Calculated properties

* Ir$_{4}$Ti$_{4}$Zr$_{5}$ (I4/m, tetragonal), (1 1 0)-oriented surface, film thickness 7.5 Å: HSE12 (remark: doubtful: it includes the strain energy of another functional's geometry) γ$_{surf}$ 2.37 J m⁻²
* Mg2Ni3In (P63/mmc): GGA-PBEsol ΔH$_{f}$ -0.18 eV atom⁻¹
* NaBC (P63/mmc), (11-20) surface, 4.2 Å film: LDA calculated VBM–CBM gap 0.63 eV
* Ta$_{2}$ZrSiC$_{4}$ (P3m1, trigonal), (11-20)-oriented surface, film thickness 6.7 Å: HSE calculated VBM–CBM gap 0.74 eV
* SnTe2 (C2/m): rVV10 density of electronic states g(E) within roughly 0.4 eV on either side of the Fermi level 0.637 states/eV per atom
* Pd$_{4}$PtTa$_{2}$ (C2/m, monoclinic): r²SCAN smallest interatomic separation 2.715 Å
* Ga$_{3}$Mn (P4$_{2}$/mnm, tetragonal), (1 0 0)-oriented surface, film thickness 15.4 Å: GGA-PBEsol work function Φ 4.16 eV
* PbTl$_{2}$NiO$_{6}$ (C2, monoclinic), neutral vacant Tl site (Va$_{Tl}$), 30-atom supercell, referenced to the pure elements: GGA-PBEsol (remark: doubtful: the cell isn't fully relaxed) defect formation enthalpy ΔH$_{f}$ 4.06 eV
* Zr3RuRh2 (P-3m1), (10-10) surface, 15.9 Å film: GGA-PBEsol density of electronic states g(E) within roughly 0.2 eV on either side of the Fermi level 0.784 states/eV per atom
* PtHf$_{2}$Si$_{2}$ (P4/mbm, tetragonal), neutral vacant Pt site (Va$_{Pt}$), 40-atom supercell, referenced to the pure elements: r2SCAN+D3(BJ)-ATM defect formation enthalpy ΔH$_{f}$ 3.63 eV
* ZrHf$_{3}$C$_{2}$ (R-3m, rhombohedral), Sc replacing Hf (Sc$_{Hf}$), site fraction 1/12: r²SCAN substitutional energy 0.17 eV
* Zn$_{2}$IrTa (F-43m, cubic), Cu replacing Zn (Cu$_{Zn}$) (next to 4 Ir and 4 Zn), site fraction 1/16: HSE calculated widest gap in the density of states around E$_{F}$ 0.362 eV, calculated HOMO-LUMO energy gap ΔE$_{HL}$ 0.000 eV